{"formula": "ScAgZn2", "sg": "No. 225", "xc": "OFR2", "computed band-gap energy [eV]": 0.00}
{"formula": "Mg2CdHgTe2Se2", "sg": "No. 1", "xc": "WC", "hole effective mass (harmonic mean over directions) [mₑ]": 0.256, "mixing energy relative to Mg2CdHgTe4 and Mg2CdHgSe4 in the I-4 structure [meV/atom]": 5.553}